Calculated properties

compound  system  method  remark  energy to desorb the etch product [eV]
CuCl(110)  reaction Cu(DME)* + Cl* → Cu vacancy + CuCl(DME)(g) (DME = 1,2-dimethoxyethane) at a top Cu atom (originally bonded to 3 Cl), 1.60 nm² slab cell  rev-vdW-DF2//r²SCAN+rVV10  not checked against measurements; the whole slab distorted, so it may not be the real surface  1.80
α-AlF3(01-12) at the hexacoordinated surface site  reaction Al(NMe2)3* → Al vacancy + Al(NMe2)3(g) at a top Al atom (originally bonded to 6 F), 1.92 nm² slab cell  rev-vdW-DF2//r²SCAN+rVV10  not checked against measurements  4.45
amorphous GaF3  reaction Ga(HCOO)2* + F* → Ga vacancy + GaF(HCOO)2(g) at a top Ga atom (originally bonded to 5 F), 1.39 nm² cell  rev-vdW-DF2//r²SCAN+rVV10  not checked against measurements; one site of one small amorphous model  2.51
ScF3(100) at its fivefold site  reaction Sc(PEt3)* + 3 F* → Sc vacancy + ScF3(PEt3)(g) at a top Sc atom (originally bonded to 5 F), 1.62 nm² cell  r²SCAN+rVV10  not checked against measurements; includes a rearrangement of the surface; the vacancy's form may be peculiar to r2SCAN+rVV10  5.78
SnF4(001)  reaction SnBr3* + F* → Sn vacancy + SnFBr3(g) at a top Sn atom (originally bonded to 6 F), 1.65 nm² slab cell  rev-vdW-DF2//r²SCAN+rVV10  not checked against measurements; a state may be metastable  1.57
LaCl3(10-10)  reaction LaI3* → La vacancy + LaI3(g) at a top La atom (originally bonded to 8 Cl), 1.96 nm² slab cell  RPBE//r²SCAN+rVV10  not checked against measurements; a state may be metastable  1.96
CoCl2(10-14) with an extra CoCl2 formula unit  reaction Co(hfac)2* → Co(hfac)2(g) at the added Co atom (originally bonded to 4 Cl), 1.49 nm² slab cell  ωB97M-V//r²SCAN+rVV10  not checked against measurements; another spin state is close in energy  1.52
fluorinated monoclinic ZrO2(-111) surface at a F coverage of 18.0 nm⁻²  reaction Zr(hfac)2* + 2 F* → Zr vacancy + ZrF2(hfac)2(g) at a top Zr atom (originally bonded to 6 F; already out on the surface, 6.4 Å from its lattice site), rebuilt surface, 1.33 nm² simulation cell  RPBE//r²SCAN+rVV10  not checked against measurements; crowded by its periodic images; the last uptake includes an O atom's return to its site; the surface has many rebuilt forms, and lower ones may exist; the surface is metastable, as it has a lower form  0.00
fluorinated α-Al2O3 (0001) surface with an F coverage of 15.3 nm⁻²  reaction Al(NH2)2* + F* → Al vacancy + AlF(NH2)2(g) at a top Al atom (originally bonded to 3 O and 3 F), 1.37 nm² slab cell  rev-vdW-DF2//r²SCAN+rVV10  not checked against measurements; a state may be metastable  4.23
fluorinated (110) face of rutile-phase SnO2 carrying 9.3 fluorine atoms per square nanometer  reaction Sn(CH3)3* + F* → Sn vacancy + SnF(CH3)3(g) at a top Sn atom (originally bonded to 5 O and 1 F), 1.29 nm² slab cell  r²SCAN+rVV10  not checked against measurements; a state may be metastable; sensitive to the slab's thickness  2.44
InF3(01-12)  reaction In(PEt3)2* + 3 F* → In vacancy + InF3(PEt3)2(g) at a top In atom (originally bonded to 6 F), 1.17 nm² slab cell  HSE06-D3(BJ)//r²SCAN+rVV10  not checked against measurements; a state may be metastable; crowded by its periodic images  3.99
β-ZrF4(100) slab with one ZrF4 unit added  reaction Zr(OiPr)2* + 2 F* → ZrF2(OiPr)2(g) at the added Zr atom (originally bonded to 6 F), 1.54 nm² slab cell  rev-vdW-DF2//r²SCAN+rVV10  not checked against measurements; a state may be metastable  2.01
HfF4(-111)  reaction Hf(NMe2)3* + F* → Hf vacancy + HfF(NMe2)3(g) at a top Hf atom (originally bonded to 6 F), 1.78 nm² slab cell  HSE06-D3(BJ)//r²SCAN+rVV10  not checked against measurements; a state may be metastable  3.40
CaF2(111)  reaction Ca(TMEDA)* + 2 F* → Ca vacancy + CaF2(TMEDA)(g) (TMEDA = tetramethylethylenediamine) at a top Ca atom (originally bonded to 7 F), 1.52 nm² slab cell  rev-vdW-DF2//r²SCAN+rVV10  not checked against measurements  5.09
NiCl2(10-14) with an extra NiCl2 formula unit  reaction NiH* + Cl* → NiHCl(g) at the added Ni atom (originally bonded to 4 Cl), 1.44 nm² slab cell  RPBE//r²SCAN+rVV10  not checked against measurements; another spin state is close in energy  1.56
α-PdCl2(110)  reaction Pd(Me2amd)2* → Pd vacancy + Pd(Me2amd)2(g) (Me2amd = N,N'-dimethylacetamidinate) at a top Pd atom (originally bonded to 4 Cl), 1.55 nm² cell  HSE06-D3(BJ)//r²SCAN+rVV10  not checked against measurements  4.12